Computed values

With PBEsol+U, we obtain for tetragonal ordered Mg$_{0.25}$Hg$_{0.75}$Te in P$\bar{4}$m2 a calculated band gap of 0.00 eV.
With DFT-r2SCAN, we obtain for tetragonal manganese disilicide (MnSi$_{2}$) in I4/mcm a DOS within ~0.2 eV of E$_{F}$ of 0.511 states/eV per atom.
Calculations on orthorhombic Sc$_{2}$BiSbO$_{8}$ in Cmmm with DFT-r2SCAN yield a m$_{h}$* (harmonic average over directions) of 1.713 mₑ, a shear modulus (VRH average) of 88.50 GPa, a Hill Young's modulus E$_{H}$ of 228.0 GPa, a Poisson's ratio (Voigt–Reuss–Hill average) of 0.288, a polycrystalline longitudinal elastic wave velocity v$_{l}$ of 6.975 km/s and a polycrystalline shear wave velocity of 3.806 km/s.
Calculations on monoclinic InAlTe$_{3}$ in P2$_{1}$/m (under +2.4% shear between [010] and [001]) with rVV10 yield an E$_{strained}$ − E$_{unstrained}$ of 0.361 meV per atom and a shear stress of 0.136 GPa.
Calculations on monoclinic Sr$_{2}$YSbO$_{6}$ in C2/m with GW (G0W0@HSE06) yield a calculated minimum direct band gap of 6.699 eV.
With DFT-r2SCAN, we obtain for tetragonal ordered GaP$_{0.4}$As$_{0.6}$ in I$\bar{4}$m2 a unit-cell edge length a of 3.948 Å, a unit-cell edge length c of 27.85 Å, a crystallographic density D$_{x}$ of 4.862 g/cm^3 and a ⟨d$_{NN}$⟩ of 2.410 Å.
Calculations on Ag2GeTe3 in Imm2 with DFT-r2SCAN yield a DOS within ~0.2 eV of E$_{F}$ of 0.186 states/eV per atom.
Calculations on rhombohedral Hg$_{2}$Zn$_{3}$SSe$_{4}$ in R3m with vdW-DF2 (remark: doubtful: the gap is so narrow that the bands may be crossed or inverted) yield a calculated minimum direct band gap of 0.044 eV.
With DFT (LDA), we obtain for orthorhombic HgZn$_{2}$S$_{2}$Te in Imm2 a DOS within ~0.2 eV of E$_{F}$ of 0.052 states/eV per atom.
With DSH, we obtain for rhombohedral In$_{3}$Ga$_{4}$P$_{6}$As in R3m ((0001) biaxial strain, ε = -1.5%) a calculated minimum direct band gap of 1.729 eV.
Experimentally, In0.5Al0.5N (alloy, wurtzite, P63mc) has an optical gap of 2.56 eV (film, sputtered on sapphire, degenerate n-type 10^20-10^21 cm-3, Burstein-Moss shifted). With TASK, we obtain for trigonal ordered In$_{0.5}$Al$_{0.5}$N in P3m1 (at 2.5 GPa) a calculated minimum direct band gap of 1.959 eV.
Calculations on rhombohedral BaLa$_{2}$Ir in R3m with DFT-r2SCAN yield a bulk modulus B$_{0}$ of 22 GPa.